DFT results

LaOsI (space group P-3m1), compare: mixture by LDA against the same mixture -> ΔE<sub>LDA</sub> vs. competing-phase mixture 87 meV atom⁻¹